## La$_{4}$LuZr$_{3}$Bi$_{2}$Sb$_{2}$ (space group C2, no. 5)
PET-OMat-S (machine-learned potential) results
G$_{VRH}$: 28.51 GPa
Young's modulus (Voigt–Reuss–Hill average): 74.44 GPa
Hill-averaged Poisson ratio: 0.305
v$_{L}$ (polycrystal): 3.600 km/s
speed of sound (shear waves, polycrystal): 1.906 km/s
elastic-constant Debye temperature T$_{D}$: 205.6 K

## CO2 (space group P42/mnm), at 4 GPa
SevenNet-0+D3(BJ) (machine-learned potential) results
G$_{VRH}$: 10.27 GPa
Young's modulus (Voigt–Reuss–Hill average): 27.69 GPa
elastic tensor component C$_{11}$: 39.91 GPa
elastic tensor component C$_{12}$: 38.16 GPa
elastic tensor component C$_{13}$: 15.25 GPa
elastic tensor component C$_{33}$: 56.15 GPa
expt.: CO2 (solid, Pa-3) at ambient pressure: Young's modulus = 13.12 GPa (80 K)

## Cs$_{6}$O$_{2}$ClBr (space group Cmmm, no. 65), same cell size and shape as Rb$_{6}$O$_{2}$ClBr
DFT (PBEsol) results
G$_{VRH}$: 6.59 GPa
Young's modulus (Voigt–Reuss–Hill average): 18.52 GPa
Hill-averaged Poisson ratio: 0.406
v$_{L}$ (polycrystal): 2.880 km/s
speed of sound (shear waves, polycrystal): 1.146 km/s

## BaTiO$_{3}$ (space group Pm$\bar{3}$m, no. 221), same cell size and shape as BaTaO$_{3}$
WC results
G$_{VRH}$: 99.96 GPa
Young's modulus (Voigt–Reuss–Hill average): 240.8 GPa
elastic tensor component C$_{11}$: 240.3 GPa
elastic tensor component C$_{12}$: 83.40 GPa
elastic tensor component C$_{44}$: 117.5 GPa
expt.: unstrained BaTiO3 (cubic, Pm-3m): Young's modulus = 120 GPa (ceramic, above Tc), C11 = 214 GPa, C12 = 140 GPa, C44 = 119 GPa; unstrained BaTiO3 (tetragonal, P4mm): shear modulus = 67 GPa (293 K, polycrystal average from single-crystal data)

## PtCdIn (space group P4/nmm)
PET-OMat-S (machine-learned potential) results
G$_{VRH}$: 14.28 GPa
Young's modulus (Voigt–Reuss–Hill average): 40.51 GPa
elastic tensor component C$_{11}$: 104.6 GPa
elastic tensor component C$_{12}$: 73.55 GPa
elastic tensor component C$_{13}$: 72.16 GPa
elastic tensor component C$_{33}$: 103.8 GPa

## Zr$_{2}$NbSb (space group P4/mmm, no. 123)
PET-OMat-S (machine-learned potential) results
G$_{VRH}$: 47.50 GPa
Young's modulus (Voigt–Reuss–Hill average): 125.2 GPa
elastic tensor component C$_{11}$: 175.5 GPa
elastic tensor component C$_{12}$: 97.49 GPa
elastic tensor component C$_{13}$: 74.04 GPa
elastic tensor component C$_{33}$: 192.6 GPa

## BaCaBiBr (space group R$\bar{3}$m, no. 166)
SevenNet-0 (machine-learned potential) results
G$_{VRH}$: 7.94 GPa
Young's modulus (Voigt–Reuss–Hill average): 21.69 GPa
elastic tensor component C$_{11}$: 32.79 GPa
elastic tensor component C$_{12}$: 22.18 GPa
elastic tensor component C$_{13}$: 23.57 GPa
elastic tensor component C$_{33}$: 39.37 GPa

## CdHg$_{2}$ZnS$_{4}$ (space group P3m1, no. 156)
SevenNet-l3i5 (machine-learned potential) results
G$_{VRH}$: 15.40 GPa
Young's modulus (Voigt–Reuss–Hill average): 42.18 GPa
elastic tensor component C$_{11}$: 72.58 GPa
elastic tensor component C$_{12}$: 45.32 GPa
elastic tensor component C$_{13}$: 38.71 GPa
elastic tensor component C$_{33}$: 94.68 GPa